SiBiTe3 [R-3]
functional: DFT (LDA)
hole conductivity effective mass (directional harmonic mean): 0.261 m_e
Hill shear modulus: 15.46 GPa
Young's modulus E in the Hill approximation: 39.11 GPa
elastic tensor component C11: 67.56 GPa
elastic tensor component C12: 21.75 GPa

tetragonal CsNaMgSe2 [I-4m2]
functional: optB88-vdW
hole conductivity effective mass (directional harmonic mean): 1.384 m_e

Mg2HfTiN4 [P2/m]
functional: DFT (r2SCAN)
hole conductivity effective mass (directional harmonic mean): 0.453 m_e

tetragonal MgGa2GeN4 [I-42m]
functional: DFT (r2SCAN)
hole conductivity effective mass (directional harmonic mean): 0.556 m_e

monoclinic Fr6H2BrCl3 [Cm]
functional: DFT-PBEsol
remark: doubtful
hole conductivity effective mass (directional harmonic mean): 5.522 m_e

ScBiSbInO6 [R3]
functional: DFT (r2SCAN)
remark: doubtful
hole conductivity effective mass (directional harmonic mean): 3.546 m_e
formation energy referenced to the R3 phases of ScBi2InO6 and ScSb2InO6: 11.28 meV atom⁻¹

cubic NaCuS [F-43m]
functional: mBEEF
hole conductivity effective mass (directional harmonic mean): 0.564 m_e

orthorhombic SrAlGaTe4 [I222]
functional: DFT (r2SCAN)
remark: doubtful
hole conductivity effective mass (directional harmonic mean): 0.327 m_e